Simulation summary

r2SCAN meta-GGA run on La₂Sr₃N₄(001) (C2/m, monoclinic), top layer La, then N finished: work function = 2.07 eV
DD-RSH-CAM run on TaInSr₂O₆ (C2/m, monoclinic), O-site N, site 8j at 0.04 0.26 0.3 (remark: further charges may be stable) finished: transition level above valence band (+3/+2) = 1.93 eV, transition level below conduction band (+3/+2) = 5.18 eV, transition level above valence band (+2/0) = 2.68 eV, transition level below conduction band (+2/0) = 4.43 eV, transition level above valence band (0/-1) = 2.97 eV, transition level below conduction band (0/-1) = 4.14 eV
r2SCAN with HSE06 band edges run on YVO₄ (yttrium orthovanadate) (Cmcm, orthorhombic), Y-site Zr (remark: further charges may be stable) finished: transition level above valence band (+1/0) = 3.73 eV, transition level below conduction band (+1/0) = 1.15 eV
r2SCAN meta-GGA run on Zn₂SiO₄ (zinc silicate) (I4̄2m, tetragonal), (100) face, top layer 2 O, then Zn₂Si finished: surface energy = 1.01 J/m2
HSE06 hybrid DFT run on Cu₂Sr₄O₇ (P2₁/c, monoclinic), O vacancy, site 4e at 0.0 0.51 0.77 (remark: further charges may be stable) finished: transition level above valence band (+1/0) = 1.46 eV, transition level below conduction band (+1/0) = 0.71 eV
r2SCAN meta-GGA run on FeGa3 (P42/mnm), (111) surface, ending in half a plane of Ga over Ga finished: tensile surface stress averaged over directions = 2.0 N/m
HSE06 hybrid DFT run on Bi2GeS4 (Pnma), (011) surface, ending in S over BiS, from the bulk band edges finished: ionization energy = 5.51 eV
r2SCAN on a learned potential's paths run on V₅Si (Cmmm, orthorhombic), vanadium vacancy (Vac_V) diffusion, path: the easiest finished: migration barrier = 1.04 eV